First-principles data

formula; space group; case; theory; remark; result
Cu; Fm-3m; Zr migration by the vacancy mechanism, path: the lowest for long-range travel, on Cu's site, paired with a vacancy of Cu; PBEsol; -; migration barrier 0.86 eV
reaction Al(CH3CH(CH2)CH3)2(EtCp)* → Al(CH3CH(CH2)CH3)(EtCp)* + CH3CH(CH2)CH3* on Al-terminated RuAl(100); -; -; r2SCAN+rVV10//rev-vdW-DF2; this method puts whole depositions too far uphill; ΔrE for separately adsorbed species 0.03 eV